Simulation summary

Crystal, Case, Functional, Remark, Result
perovskite SrTiO3 with 2 Er substituting for Ti and 1 O vacancy per 4 formula units, "lowest arrangement found, stress-free, space group Pm, pseudocubic axes a ≤ b ≤ c", r2SCAN+rVV10, this method missed its lab check; omits the quantum motion that keeps real SrTiO3 non-polar, soft-mode frequency (E ∥ a) 148 cm^-1; polar soft-mode frequency ω_SM along b 197 cm^-1; soft phonon frequency for polarization along c 135 cm^-1; soft-mode fraction of the ionic dielectric constant along a 0.11; b-axis soft-mode contribution normalized to the b-axis ionic dielectric constant 0.18; soft-mode fraction of the ionic dielectric constant along c 0.13
gaseous GeCl3(NMe2)⁻, "doublet, anion of: trichloro(dimethylamino)germane", ωB97X-D3(BJ), -, Hirshfeld atomic charge of Ge 0.28 e; minimum Hirshfeld charge on a single Cl atom -0.37 e; most positive Cl net atomic charge by Hirshfeld partitioning -0.26 e; q_Hirshfeld(NMe2) -0.28 e; Hirshfeld spin population ρ_spin(Ge) 0.44; minimum Cl atomic spin population (Hirshfeld) 0.08